Calculated properties

## Nb3Mo3Al2 (space group Pmm2)
DFT (r2SCAN) results
average volume per atom: 16 Å3/atom

## PtSi4C4Sn (space group P3m1), +1.5% biaxial strain in the (11-20) plane, other dimensions held
DFT (r2SCAN) results
lowest Γ-point phonon frequency excluding acoustic modes (imaginary reported as negative): 55.08 cm-1

## Pb6CdSe7 (space group I4/mmm), +0.5% biaxial strain in the (110) plane
hybrid DFT (HSE06) results
average volume per atom: 29 Å3/atom

## Ge3As4 (space group I-43d), on the lattice of Zr3As4
DFT (r2SCAN) results
remark: without LO-TO splitting
highest Γ-point phonon frequency: 296 cm-1

## ordered In0.375Ga0.375Al0.25N (space group R3m)
HISS+SOC results
computed electronic band gap: 2.1 eV

## MgTiRuIr (space group F-43m), -2% biaxial strain in the (111) plane
DFT (r2SCAN) results
remark: without LO-TO splitting
highest Γ-point phonon frequency: 367 cm-1

## ordered AlP0.2As0.2Sb0.6 (space group Imm2), at 1 GPa
DSH results
computed direct band gap: 1.731 eV

## Fe2Sr2OS2Br2 (space group I4/mmm)
HSE12 results
remark: without LO-TO splitting
highest Γ-point phonon frequency: 314 cm-1